Computed values

revPBE+D3(BJ) predicts that the (111) pyrite-type MgTe2 surface (Pa-3) (8.2 Å thick film) has a work function of 4.70 eV.